DFT results

[r²SCAN] LuPdSn (space group F-43m): ΔHf = -0.9 eV per atom